{"compound": "ordered HgSe0.5Te0.5", "space_group": "R-3m", "system": "pressurized to 0.5 GPa", "method": "PBE", "volume per atom [Å³ per atom]": 26.5}